GaOSc₃ [Cmcm, #63] by MACE-MPA-0 (machine-learned potential) -> bulk modulus 95 GPa
Mo₁₃NbTa₂ [P4/mmm, #123] by MACE-MPA-0 (machine-learned potential) -> bulk modulus 305 GPa
Mo₃V [Immm, #71] by DFT (PBEsol) -> bulk modulus 262 GPa
Ti2NbTe6 [C2/m] by rVV10 -> bulk modulus 32 GPa
NiPt₂Y₃ [P4/mmm, #123] by optPBE-vdW -> bulk modulus 101 GPa
AgCd₃Sc₈ [C2/m, #12] by MACE-MPA-0 (machine-learned potential) -> bulk modulus 52 GPa
In₂SnTi₅ [I4/mmm, #139] by DFT (PBEsol) -> bulk modulus 116 GPa
Co₆FeGa₄Mn [I4/mmm, #139] by PET-OMat-S (machine-learned potential) -> bulk modulus 168 GPa
Pb2CdTe3 [Immm] by PET-OMat-S (machine-learned potential) -> bulk modulus 39 GPa
aluminium selenide [Cmc2₁, #36] by HSE06+D3(BJ) -> bulk modulus 46 GPa
Ga₂PdSc₃ [P4/mmm, #123] by PET-MAD-S 1.6 (machine-learned potential) -> bulk modulus 78 GPa
Ag₆Hf₃TiZr₂ [Cmm2, #35] by PET-OMat-S (machine-learned potential) -> bulk modulus 107 GPa
Ag₂BeI₄ [I4̄2m, #121] by SevenNet-0 (machine-learned potential) -> bulk modulus 10 GPa
Mn6Co5Ga [Cmmm] by DFT (PBEsol) -> bulk modulus 206 GPa
Cu5Ag4 [I4/mmm] by MACE-MPA-0 (machine-learned potential) -> bulk modulus 104 GPa
Zr2Ti3N5 [Immm] by PET-OMat-S (machine-learned potential) -> bulk modulus 251 GPa
PdTa₃ [Cmmm, #65] by EAM (force field) (remark: doubtful: it relaxed to a cell whose proportions differ from the given one's by over 8%) -> bulk modulus 176 GPa
BaNiGe [Cmce] by MACE-MPA-0 (machine-learned potential) -> bulk modulus 52 GPa
Co₂FePt [I4̄m2, #119] by EAM (force field) -> bulk modulus 186 GPa
HgAl2Se2 [C2/m] by r2SCAN meta-GGA -> bulk modulus 20 GPa
GaGeMn₂ [I4mm, #107] by DFT (PBEsol) -> bulk modulus 168 GPa
Cu₄GeSe₈SiZn₂ [Amm2, #38] by PET-OMAD-S+D3(BJ) (machine-learned potential) -> bulk modulus 76 GPa
Co2Pd2Ni3 [Imm2] by SevenNet-0 (machine-learned potential) -> bulk modulus 194 GPa
Ga₄SSe₃Te₂ [Cm, #8] by DFT (PBEsol) -> bulk modulus 25 GPa